Calculations on tetragonal SrAgPO4 (space group I-4) with MACE-MPA-0 (machine-learned potential) yield a volume per atom of 18.5 Å^3/atom.
With r²SCAN+D3(BJ), we obtain for LiH4WNS4 (space group I-4) a volume per atom of 16.8 Å^3/atom.
With rVV10, we obtain for trigonal Tl3Ga3S3Te2Se (space group P31m) (remark: without LO-TO splitting) an ω_max(Γ) of 223 1/cm.
Calculations on hexagonal W2RuAl3 (space group P6_3/mmc) with MS1 yield an average DOS within approximately ±0.4 eV of the Fermi level of 0.467 states/eV per atom.